DFT results

[HSE] diamond-cubic Ge (Fd-3m), B on Ge's site next to Si on Ge's site, at the measured lattice, charge -1, C3v symmetry: B–Si bond length at the defect (64-site supercell, single k-point) = 2.085 Å
[PBEsol ΔSCF on r²SCAN+rVV10 geometries] clean (111) surface of platinum, O atom (in OH; bonded to H, and to 2 Pt of the surface; donating an H bond to O) of reacted H2O2 (split into 2 × OH (on Pt)), at a coverage of 0.94/nm² (remark: not checked against measurements; other products may be lower): O 1s core-level shift relative to O bonded to H and O in gas-phase H2O2 (adsorbate-free surface's work function added) = -5.07 eV